Ti2SiGe (C2/m) by DFT-PBEsol → formation energy -0.58 eV/atom
CoPt2Ni5 (No. 139), -1.5% uniaxial strain along [001] by OFR2 → magnetic moment 0.70 μB/atom
Ta3Cr2 (No. 139) by DFT-PBEsol → density of states within about 0.2 eV of the Fermi level 1.125 states/eV per atom
Cs2Eu2PAs (P4mm) by MACE-MPA-0 (machine-learned potential) → shear modulus (Hill average) 7.69 GPa, Young's modulus (Hill average) 20.49 GPa, elastic constant C11 31.35 GPa, elastic constant C12 10.12 GPa, elastic constant C13 17.02 GPa, elastic constant C33 34.08 GPa
Ti8Co3Ag (No. 123) by EAM (force field) → bulk modulus 115 GPa
BaAg2As2 (No. 139), at 1 GPa by DFT (r2SCAN) → change in volume -1.515 %
CrV2WN4 (No. 187), +3% uniaxial strain along [0001] by DFT (r2SCAN) → volume 9.1 Å³/atom
V2CrIr9 (P4/mmm) by DFT-PBEsol → spin polarisation near the Fermi level 23.29 %, shear modulus (Hill average) 240.8 GPa, Young's modulus (Hill average) 588.0 GPa, elastic constant C11 594.2 GPa, elastic constant C12 228.6 GPa, elastic constant C13 230.7 GPa
stillwellite-type lead borophosphate by hybrid DFT (HSE06) → calculated band gap 6.05 eV
Al7AsSb6 (I-4m2) by DFT (r2SCAN) → hole mass (harmonic mean over directions) 0.220 m_e
TaSe5 (Cmcm), at 3 GPa by r²SCAN+D3(BJ) → lattice constant a 3.467 Å, lattice constant b 12.82 Å, lattice constant c 12.32 Å, density 6.985 g/cm³, mean distance to the nearest neighbour 2.512 Å, shortest distance from Se to its first shell of neighbours 2.344 Å
2H-tungsten telluride, at 3 GPa by DD-RSH-CAM → onset of strong absorption (10 per μm) 1.694 eV, reflectance at 589 nm 42.60 %, refractive index at 589 nm 4.458, extinction coefficient at 589 nm 1.130, refractive index at 193 nm 1.587, extinction coefficient at 193 nm 2.497
PbTl2Se2O8 (R-3m) by SevenNet-0 (machine-learned potential) → shear modulus (Hill average) 4.11 GPa, Young's modulus (Hill average) 11.00 GPa, elastic constant C11 30.55 GPa, elastic constant C12 24.12 GPa, elastic constant C13 4.10 GPa, elastic constant C33 8.48 GPa
CsNa2Bi (No. 59), on the lattice of RbNa2Bi by hybrid DFT (HSE06) → calculated smallest direct gap 0.667 eV
Ti3MoRu2 (No. 164) by MACE-MPA-0 (machine-learned potential) (remark: without LO-TO splitting) → highest zone-center phonon 251 cm-1
Sr2CaRuO6 (I4/m), -2.4% biaxial strain in the (001) plane by r²SCAN+SOC → density of states within about 0.2 eV of the Fermi level 0.244 states/eV per atom, largest spin moment on one atom 1.386 μB, largest orbital moment on one atom, in size 0.017 μB
HfZr2NbTe8 (C2/m) by MS-B86bl (remark: doubtful: it includes the strain energy of another functional's geometry) → formation energy -0.75 eV/atom
Hg3BiI3 (No. 6) by DFT-PBEsol → volume 38.8 Å³/atom
CuCd2GaS4 (No. 121), -0.5% uniaxial strain along [001] by hybrid DFT (HSE06) → volume 22.1 Å³/atom
La4Sn3 (R-3), on the lattice of La4Zn3 by DFT-PBEsol → elastic constant C33 146.5 GPa, elastic constant C44 23.84 GPa, Poisson's ratio (Hill average) 0.350, longitudinal speed of sound in a polycrystal 4.000 km/s, transverse speed of sound in a polycrystal 1.923 km/s, elastic Debye temperature 217.6 K
KAuC2N2 (No. 166) by MS2 → electron effective mass 0.78 m_e
CdTiN2 (P3m1) by PET-OMat-S (machine-learned potential) → volume 12.4 Å³/atom
Sc4AgNi2Zn (No. 166) by DFT (r2SCAN) → formation energy -0.38 eV/atom
NpBr4 (I41/amd) by DFT-PBEsol → volume 29.8 Å³/atom